{"formula": "ferroelectric orthorhombic ZrO2", "case": "S_{O} center, on the 4a site with 3 Zr + 1 O neighbours at a mean 2.23 Å", "xc": "r2SCAN", "remark": "this charge state isn't settled", "closest sulfur–zirconium distance, charge state -2 [Å]": 2.40, "distance of the S atom from the lattice site, charge -2 [Å]": 0.40}
{"formula": "non-crystalline Si3N4 with 4.3 surface NH2 and 4.3 surface NH per square nanometer", "case": "reaction RuO4 → RuO4* (in which the surface's Si-N bond parts) at a full inhibitor layer of butylamine (bound by BuNH2 → C4H11N*; 1.7 per nm²), less one molecule per cell,, 1.16 nm² cell, gas at 10 Pa", "xc": "transition-state theory on rev-vdW-DF2//r2SCAN+rVV10", "remark": "not checked against measurements; a lower path may exist; from a constrained structure, not a true saddle; its edge-sharing tetrahedra may be unusually reactive; one patch of a glass that a learned potential made; the adsorbed precursor is ionized, so this holds only at about one per cell; the slab has a lower form; with estimated vibrations", "log k (base 10, k in s⁻¹) for the surface reaction from the adsorbed state at 250 °C": -12.1}
{"formula": "tetragonal YPd2Si2", "sg": "I4/mmm, #139", "case": "r2SCAN structure", "xc": "r2SCAN", "ballistic conductance per unit area across the (001) plane [×10¹⁵ S/m²]": 0.823, "ballistic conductance per unit area across the (100) plane [×10¹⁵ S/m²]": 0.561, "ballistic conductance per unit area across the (110) plane [×10¹⁵ S/m²]": 0.544, "ballistic conductance per unit area across the (101) plane [×10¹⁵ S/m²]": 0.624, "ballistic conductance per unit area across the (111) plane [×10¹⁵ S/m²]": 0.570}
{"formula": "the hcp Ru(0001) / bcc Mo(110) junction", "case": "the lowest in energy of 3 small samples, listed from the bottom up, matched at 15:14 surface cells, strained by up to 1.4%, each crystal's close-packed rows turned from the last one's by 11°, with about 25% of the atoms exchanged at random between the two interfacial planes", "xc": "LAK + Landauer transport", "remark": "the same calculation in r2SCAN missed its lab check on sharp joins of pure metals; the mixing is imposed, and needn't be stable", "RA product [fΩ m²]": 0.822, "mean probability of electron backscattering into the lower Ru for incidence from that side [%]": 61.8, "mean probability of electron backscattering into the upper Mo for incidence from that side [%]": 43.7, "Landauer conductance per unit cross-sectional area [×10¹⁵ S/m²]": 0.6416}